Computed values

r2SCAN meta-GGA predicts that an O atom (bonded to 1 In, 1 Ga and 1 Zn; 2.84 Å from the defect) at an O vacancy (charge +2; the missing O was bonded to 2 Ga and 1 Zn; nearest metals Zn at 2.1 Å, Ga at 2.7 Å, Ga at 2.9 Å, Ga at 3.3 Å and Ga at 3.3 Å) in amorphous In-Ga-Zn oxide (In:Ga:Zn = 1:2:1) (remark: such values missed their lab check; a learned potential made the glass; includes a lasting rearrangement of the glass) has a ¹⁷O C_Q of 5.34 MHz and an EFG asymmetry parameter η of 0.08. PBE0-D3(BJ) gives the gas-phase reaction AlMe(NMe2)2 → AlMe(NMe2) + NMe2 (remark: not checked against measurements) a BDE_298 of 359.5 kJ mol⁻¹ and a ΔS(298 K, 1 bar) for the reaction of 186 J/(mol K). harmonic transition-state theory on r²SCAN+rVV10//rev-vdW-DF2 gives the reaction Ni(EtCp)* + H* → Ni* + EtCpH* on Ni(111) (EtCpH: 1-ethylcyclopentadiene) (remark: the same calculation in rev-vdW-DF2 missed its lab check on barriers; only an estimate, as no saddle converged) a log10 of the forward rate constant in s⁻¹ at 200 °C, per site at unit coverages of -1.7, a log10 of the forward rate constant in s⁻¹ at 300 °C, per site at unit coverages of 0.9, a log10 of the forward rate constant in s⁻¹ at 400 °C, per site at unit coverages of 2.7 and a log10 of the backward rate constant in site⁻¹ s⁻¹ at 300 °C and unit coverages of 10.4. HSE06 hybrid DFT gives a defect pair of substitutional N on the O site and substitutional N on the O site (NO–NO) in α-quartz SiO2 (charge +1, spin 1/2, about C1 symmetry, nucleus: Si with 3 O at 1.59 to 1.62 Å and 1 N at 1.87 Å, 1.87 Å from the atom with the most spin) (remark: the isotropic part lacks core polarization) a ²⁹Si Fermi contact term of 11.6 MHz and an A_dip(²⁹Si) (A∥ = A_iso + 2A_dip) of -1.53 MHz. r²SCAN+rVV10//rev-vdW-DF2 predicts that CH2NC(ads) → CH2(ads) + CN(ads) on Mo(110) (remark: the same calculation in rev-vdW-DF2 missed its lab check) has an activation energy from the adsorbed reactant of 0.65 eV. HSE06 on r²SCAN geometries predicts that a Ga atom (neighbours O at 1.84, 1.84 and 1.84 Å; H at 1.65 Å; nearest metal Zn at 2.87 Å; 1.65 Å from the defect) at an O vacancy holding one H (charge -1; as H on metal; the missing O was bonded to 1 In, 1 Ga and 1 Zn; nearest metals Ga at 1.8 Å, Zn at 2.1 Å, In at 2.3 Å, Zn at 2.9 Å and Zn at 3.2 Å) in amorphous InGaZnO4 of low density (5.24 g/cm³) (remark: such values missed their lab check; a learned potential made the glass; it may ionize in a larger cell; metals trap two of the electrons, and in HSE06 such forms are almost never as stable as charge +1) has a ⁷¹Ga quadrupole coupling constant (C_Q) of 23.5 MHz and an EFG asymmetry parameter η of 0.42. LAK gives CdI2-type HfTe2 (r2SCAN structure) (remark: without dispersion, so weakly bound layers or chains may lie too far apart; its Fermi surface is small, so slight doping could change this greatly; it has a gap, or nearly one, in some functional, so may be no metal; the lattice has imaginary phonons at 295 K in one or more functionals) a Sharvin conductance per unit area through the (0001) plane of 0.00609 ×10¹⁵ S/m², a Sharvin conductance per unit area through the (10-10) plane of 0.0170 ×10¹⁵ S/m², a Sharvin conductance per unit area through the (11-20) plane of 0.0170 ×10¹⁵ S/m² and a Sharvin conductance per unit area through the (10-11) plane of 0.0156 ×10¹⁵ S/m². r2SCAN meta-GGA predicts that SnAuLa (space group P63mc) (r2SCAN structure) (remark: its Fermi surface is small, so slight doping could change this greatly) has a ⟨v_F⟩ of 4.30 ×10⁵ m/s. r²SCAN + a Boltzmann size-effect model predicts that SnPd2Li (space group Fm-3m) ((111) top surface, current in that plane and perpendicular to [10-1], single crystal with fully diffuse surfaces) (remark: not checked against measurements; its bulk resistivity comes from a calculation that missed its lab check; the phonons aren't converged; the lattice has imaginary phonons at 295 K in one or more functionals) has a thin-film resistivity at 295 K and 5 nm thickness of 17.7 μΩ·cm, a thin-film resistivity at 295 K and 10 nm thickness of 13.5 μΩ·cm and a thin-film resistivity at 295 K and 20 nm thickness of 11.2 μΩ·cm. HSE06 on r²SCAN geometries gives an O atom (bonded to 3 In and 1 Zn; 3.81 Å from the defect) at interstitial H (charge +1; as a hydroxyl; nearest metals In at 2.4 Å, In at 2.5 Å, In at 2.6 Å, In at 2.8 Å and In at 3.3 Å) in a-InZnO (In:Zn = 5:1) (remark: such values missed their lab check; a learned potential made the glass) a ¹⁷O C_Q of -1.22 MHz. optB88-vdW//PBE0-D3(BJ) gives the gas-phase reaction CHCCHCO → CHCCH + CO (remark: not checked against measurements) an enthalpy of reaction at 298 K of 234.1 kJ mol⁻¹. r²SCAN-D4//PBE0-D3(BJ) predicts that the gas-phase reaction Ta(OMe)5 + H2 → TaH(OMe)4 + MeOH (remark: not checked against measurements; the saddle lies below the separated products) has a ΔH‡ (298 K), one step, relative to separated reactants of 99.9 kJ mol⁻¹.